| crystal | theory | theoretical lower sheet's gap [eV] | theoretical upper sheet's gap [eV] |
|---|---|---|---|
| InOBr on HfSSe | HSE06 with r2SCAN's spin-orbit shift | 1.41 | 3.65 |
| MgAl2Se4 on In2Se3-tet | HSE06 with r2SCAN's spin-orbit shift | 1.50 | 2.10 |
| ScOBr on GaSe | HSE06 with r2SCAN's spin-orbit shift | 2.98 | 4.83 |
| PtSe2 on ZrSeS | HSE06 with r2SCAN's spin-orbit shift | 1.38 | 1.74 |